[r²SCAN+rVV10] Sb3S4Cl (space group P21/m): computed band gap = 1.4 eV
[the Bethe-Salpeter equation (on r²SCAN's bands)] monoclinic BrFOSn2 (space group C2/m): lowest singlet exciton binding energy from the Bethe–Salpeter equation = 0.365 eV, energy offset ΔE of the lowest optically bright exciton from the lowest singlet state = 37 meV, total oscillator strength of the first bright excitonic transition = 1.05 per nm³, oscillator strength f of the lowest-energy bright exciton, maximized over light polarization = 3.2 per nm³
[r2SCAN] Hf2NiBeSi2 (space group P-6m2): heat of formation = -0.7 eV atom⁻¹
[r²SCAN+D4] orthorhombic AgBiSSe (space group Cmc21): decomposition energy (negative if stable) = 39 meV per atom
[r²SCAN+rVV10] rhombohedral Cs3I9Sb2 (space group R3m): heat of formation = -1.0 eV atom⁻¹
[r2SCAN] tetragonal LiO9ReV2 (space group P4/n) (remark: without LO-TO splitting): highest Γ-point phonon frequency = 1072 1/cm
[r2SCAN] KMn2AsS (space group I4mm): electron DOS mass = 2.19 m_0, effective electron mass mn* in the direction of lowest mass = 1.28 m_0, m*e along the heaviest axis = 1.61 m_0, vertical energy gap from the conduction band edge to the next band up = 0.23 eV, m*_DOS,h = 1.66 m_0, hole effective mass in the lightest direction = 0.32 m_0
[r2SCAN] cubic CdPb3 (space group Pm-3m): net spin moment = 0.0 μB per atom
[r²SCAN+rVV10] Sr2NbO4 (space group Cmce): heat of formation = -3.1 eV atom⁻¹
[r²SCAN+rVV10] orthorhombic Bi2O12P2Pb2Si (space group I212121): heat of formation = -2.1 eV atom⁻¹
[a learned potential, quasi-harmonic to first order, on a structure that the potential relaxed and DFT didn't] tetragonal AsB2Ir5Zn2 (space group P4/mbm): direction-averaged linear CTE at 300 K (MLIP) = 9.6 ppm/°C, average coefficient of linear thermal expansion between 300 and 1000 K from a machine-learned interatomic potential = 10.2 ppm/°C, mean Grüneisen constant at 300 K using a machine-learned force field = 2.46, thermal pressure coefficient αK_T at 300 K (MLIP) = 7.11 MPa/K, lattice thermal expansion coefficient (1/a)(da/dT) at 300 K with an ML potential = 7.3 ppm/°C, coefficient of thermal expansion in the b direction at 300 K calculated with a machine learning interatomic potential = 7.3 ppm/°C
[r2SCAN] tetragonal As4GeS4 (space group I41/a): ε∞ = 7.70
[r2SCAN] wolframite InO4Ta (space group P2/c): net spin moment = 0.0 μB per atom
[r2SCAN] monoclinic La2Nb3O12Y (space group C2/c): atomic volume = 13 Å³/atom
[r²SCAN+rVV10] CaCl2-type CaBr2 (space group Pnnm): ρ = 3.45 g/cc, decomposition energy (negative if stable) = 6 meV per atom, energy of cohesion = 4.02 eV atom⁻¹; vs experimental value: density = 3.353 g/cm³ (given as specific gravity), cohesive energy = 259.9 kcal/mol, or 3.757 eV per atom
[r²SCAN+rVV10] orthorhombic BrCl (space group Cmcm): lowest optical phonon frequency = 29 1/cm, maximum zone-center phonon frequency with LO-TO splitting = 281 1/cm, summed width of the hyperbolic frequency windows = 219 1/cm, frequency of the softest polar mode = 29 1/cm
[r²SCAN+rVV10] vacancy-ordered double perovskite Br6PdRb2: Br EFG Vzz = 55.15 10²¹ V/m², asymmetry parameter of the electric field gradient at the bromine site = 0.00, nuclear quadrupole resonance frequency of ⁷⁹Br = 205.82 MHz, quadrupole coupling constant (QCC) of bromine-79 = 411.63 MHz
[r2SCAN] Cu3Au-type InPt3: photon-energy span of the hyperbolic band = 0.00 eV, C*ab = 8, CIELAB L* = 86, a* = -5, b* value = 7, minimum plasma energy over polarizations = 4.97 eV
[at 0 K, r²SCAN] rhombohedral AlF6Na3 (space group R3): largest clamped electro-optic coefficient = 2.22 pm/V, n³r^S in the optimum orientation = 5.4 pm/V, highest ratio of constant-strain n³r to relative permittivity along the field = 0.68 pm/V
[r2SCAN] orthorhombic Ag2Cl9Cs3Pb2 (space group Cmce): decomposition energy (negative if stable) = 16 meV per atom
[r²SCAN+rVV10] tetragonal K2NiTe4 (space group I4/m): net spin moment = 0.0 μB per atom
[HSE06] tetragonal Br4OW (space group I4): computed band gap = 1.8 eV
[PBEsol] hexagonal CuLuSi (space group P63/mmc), wavelength: 633, thickness: 10: b* value = 20, C*ab = 21, solar-weighted absorptance of a planar surface = 43 %, daylight transmittance at a film thickness of 10 nm = 41 %, photon-energy span of the hyperbolic band = 0.16 eV, 633 nm reflectivity contrast between light polarizations = 1 points
[r²SCAN+rVV10] hexagonal K2Te2 (space group P-62m): frequency of the softest optical mode at the Brillouin-zone center = 30 1/cm, maximum zone-center phonon frequency with LO-TO splitting = 175 1/cm